Compound & Space group & Case & Method & Remark & Seebeck coefficient at room temperature and a carrier concentration of 1e+18 cm⁻³ [μV K⁻¹] & Seebeck coefficient at room temperature and a carrier concentration of 1e+19 cm⁻³ [μV K⁻¹] & Seebeck coefficient at room temperature and a carrier concentration of 1e+20 cm⁻³ [μV K⁻¹] & Seebeck coefficient at room temperature and a carrier concentration of 1e+21 cm⁻³ [μV K⁻¹] \\
\hline
Ca$_{5}$Nb$_{4}$O$_{15}$ (calcium niobium oxide) & P-3m1, No. 164 & free holes & r²SCAN + spin-orbit coupling & - & 660 & 464 & 285 & 162 \\
LaBi & Fm-3m & electrons & r²SCAN + spin-orbit coupling & The undoped crystal's own electrons and holes change the coefficient by 10 μV/K or more up to 10²⁰ per cm³ at 300 K, up to 10²¹ at 600 K and up to 10²¹ at 900 K, and the second set's often at heavier doping and lower temperature too. Those values hang on the overlap, and on giving electrons and holes the same relaxation time. r2SCAN can close a real gap. HSE06 gives these bands no gap & -11 & -11 & -12 & -17 \\
BaIn$_{2}$Te$_{4}$ (barium indium telluride) & Cccm, No. 66 & free holes & HSE06 + spin-orbit coupling & - & 495 & 303 & 141 & 40 \\
CaGa$_{2}$P$_{2}$ (calcium gallium phosphide) & P6$_{3}$/mmc, No. 194 & conduction electrons & r²SCAN + spin-orbit coupling & The undoped crystal's own electrons and holes change the coefficient by 10 μV/K or more up to 10¹⁸ per cm³ at 600 K and up to 10¹⁹ at 900 K, and the second set's often at heavier doping and lower temperature too. Those values hang on the gap, and on giving electrons and holes the same relaxation time. r2SCAN usually makes a gap too narrow. HSE06 gives these bands a gap of 0.76 eV & -550 & -353 & -170 & -44 \\
Sr$_{2}$ZnN$_{2}$ (strontium zinc nitride) & I4/mmm, No. 139 & free holes & r²SCAN + spin-orbit coupling & The undoped crystal's own electrons and holes change the coefficient by 10 μV/K or more up to 10¹⁸ per cm³ at 900 K, and the second set's often at heavier doping and lower temperature too. Those values hang on the gap, and on giving electrons and holes the same relaxation time. r2SCAN usually makes a gap too narrow. HSE06 gives these bands a gap of 1.64 eV & 608 & 411 & 226 & 73 \\
wurtz-stannite HgCu$_{2}$SiSe$_{4}$ & - & free holes & HSE06 + spin-orbit coupling & - & 467 & 280 & 140 & 52 \\
Sr$_{4}$Zr$_{3}$O$_{10}$ (strontium zirconium oxide) & I4/mmm, No. 139 & free holes & HSE06 + spin-orbit coupling & - & 620 & 423 & 240 & 122 \\
C$_{4}$H$_{10}$CuIN$_{2}$ & C2/m, No. 12 & conduction electrons & HSE06 + spin-orbit coupling & - & -449 & -255 & -94 & -28 \\